Calculated properties

With rev-vdW-DF2 on r²SCAN+rVV10 geometries, we obtain for the reaction Si-C + HCl → Si-Cl + H-C of one molecule with one Si-C bond in H-free a-SiO_xC_y with 9 at.% C (cell composition Si42C10O64) (at one 1.88 Å Si–C bond selected for a low transition-state energy, attacked Si coordinated by 2 O and 2 C, leaving C by 4 Si at 87°, 109° and 139° to that bond) (remark: not checked against measurements; the glass is a bond-switching model) an initial-state energy (molecule next to the bond) referenced to the free gas and the bare glass of -0.41 eV.

Calculations on the reaction P=O + H2 → P(H)-OH of one molecule with one P=O bond in BPSG oxide with atomic ratios B/Si = 3/14 and P/Si = 2/14 (simulation cell Si28B6P4O75) (at one 1.46 Å bond picked as typical, with the attacked P bonded to 4 O, and the double bond's O to 1 P) with PBE0-D3(BJ) on r²SCAN+rVV10 geometries (remark: not checked against measurements; the glass is a bond-switching model) yield an initial-state energy (molecule next to the bond) referenced to the free gas and the bare glass of -0.12 eV.